Simulation summary

We ran HSE06 on r2SCAN+rVV10 geometries on an isolated slab with 8 metal-atom layers built from bulk P42/nmc HfO2 in the (110) orientation (Miller indices refer to a 3.6 × 3.6 × 5.2 Å cell, 2 O per 26 Å² cell on each surface replaced by 2 F each) (remark: not checked against measurements; it may have no barrier to the lower form; only metastable) and found that its surface formation energy (mean of both faces, relative to the crystal and free HF and H2O at 0 K) is -1.49 J/m2, its relative energy (references: monoclinic P21/c bulk, free HF and free H2O, 0 K) is -147.5 meV per cation, its reaction energy relative to the bare film per O replaced by 2 F, consuming HF and releasing H2O (negative if favorable) is -2.601 eV, its magnitude of the vacuum-level step across the film is 0.03 eV and its ionisation energy change ΔIE from the bare film (bulk band-edge reference, two-face average) is 0.02 eV.

We ran GGA-PBEsol on vacancy-mediated Pt diffusion on the Ni sublattice in MnP-type NiSi in Pnma (path: the lowest for long-range travel along one line) (remark: a rival form or path lies close; not checked against measurements) and found that its diffusion barrier at -1.5% volume change under isotropic (hydrostatic) strain is 2.561 eV, its diffusion barrier at +1.5% volume change under isotropic (hydrostatic) strain is 2.455 eV, its activation energy for migration under -2% biaxial strain in the (001) plane is 2.448 eV, its activation energy for migration under +2% biaxial strain in the (001) plane is 2.406 eV, its hopping barrier at ε = -1% under uniaxial stress σ ∥ [100] is 2.477 eV and its hopping barrier at ε = +1% under uniaxial stress σ ∥ [100] is 2.523 eV.

When the reaction O-H* + Hf(NMe2)4 → O-Hf(NMe2)3* + HNMe2 (Hf(NMe2)4 = tetrakis(dimethylamido)hafnium) at a full inhibitor layer of bis(dimethylamino)dimethylsilane (bound by SiMe2(NMe2)2 + H* → SiC4H12N* + C2H7N; 2.1 per nm²), less one molecule per cell, on amorphous SiO2 surface with an OH density of 4.1 nm⁻² (1.45 nm² supercell, gas pressure 10 Pa) is calculated with transition-state theory on ωB97M-V//r2SCAN+rVV10 (remark: not checked against measurements; from a constrained structure, not a true saddle; one patch of a glass that a learned potential made; the reference layer relaxed to a lower form; the slab has a lower form; with estimated vibrations), the Arrhenius activation energy of the reaction from the adsorbed state at 250 °C is 0.14 eV, the log10 of the first-order rate constant for reaction of the adsorbed species, in s⁻¹, at 250 °C is 8.5, the log k_b (base 10, backward reaction, s⁻¹) at 250 °C is -0.7 and the base-10 logarithm of the reactive sticking coefficient, 250 °C is -3.2.

When Ni segregant at the N-terminated Cu(111)/WC-type TaN(0001) coincidence interface (solute coverage 1 atom per 0.66 nm², 4:3 coincidence cell, 30° rotation, TaN strained -0.6% and -0.6%) is calculated with GGA-PBEsol (remark: the same calculation in r2SCAN missed its lab check; an idealized interface, with no sites tried inside the TaN; the fracture surfaces are metastable), the solute-induced change in the work of separation per solute atom in the Rice-Wang model, solute on the Cu side after fracture (negative = embrittling) is 0.20 eV.